Calculated properties

* cupromolybdite (Cu3Mo2O9): r2SCAN meta-GGA electron effective mass 27.00 electron masses
* CrTeSe4 (No. 12): r2SCAN+rVV10 states at the Fermi level 0.15 per eV per atom
* hafnium zirconium iron arsenide HfZr2Fe4As4 (No. 6): r2SCAN meta-GGA states at Fermi level with spin-orbit coupling 0.28 per eV per atom
* TaNiIr intermetallic (No. 12): r2SCAN meta-GGA resistivity times mean free path along worst axis 19.1 ×10⁻¹⁶ Ω m²